Calculated properties

Formula & Space group & Case & Functional & Remark & DOS within ~0.2 eV of E_F [states/eV per atom] \\
\hline
hcp Sr & P63/mmc & (10-10) surface, 7.2 Å film & r²SCAN & doubtful & 1.323 \\